First-principles data

According to PET-OMat-S (machine-learned potential), SnGe5S6 (P2/m) has a lowest optical phonon at the zone centre (negative if imaginary) of -132.4 cm⁻¹.

At the PBEsol level, Sc3Fe2RuSi3 (Amm2) (-2.4% biaxial strain in the (001) plane) shows a longest distance from Sc to its first shell of neighbours of 2.956 Å and a strain normal to the (001) plane of 1.920 %.

According to HSE06, Ta2RhNi8 (C2/m) (remark: doubtful: it includes the strain energy of another functional's geometry) has an energy of formation of -0.17 eV per atom.

According to PET-OMat-S (machine-learned potential), Ti5Co4Al (P4/mmm) has a lowest optical phonon at the zone centre (negative if imaginary) of 64.54 cm⁻¹.